DFT results

Within r2SCAN meta-GGA, Ta3GeC (Cmcm) is found to have a colour CIELAB (L*) of 77, a colour CIELAB (a*) of 3, a colour CIELAB (b*) of 3 and a colour CIELAB (C*) of 4.
Within r2SCAN meta-GGA, Li2PdIn (F-43m) is found to have a colour CIELAB (L*) of 92, a colour CIELAB (a*) of -4, a colour CIELAB (b*) of 24 and a colour CIELAB (C*) of 25.
Cu3Ge (Imm2) was studied in r2SCAN meta-GGA, where its colour CIELAB (L*) equals 87, its colour CIELAB (a*) equals -2, its colour CIELAB (b*) equals 5 and its colour CIELAB (C*) equals 5.
Fe5Rh (P4/mmm) was studied in r2SCAN meta-GGA, where its colour CIELAB (L*) equals 79, its colour CIELAB (a*) equals 0.00, its colour CIELAB (b*) equals 1 and its colour CIELAB (C*) equals 1.